VW (Cmme) by DFT-PBEsol -> volume 14.4 Å3/atom
Ru7Co (Fm-3m) by PET-OMat-S (machine-learned potential) -> volume 13.4 Å3/atom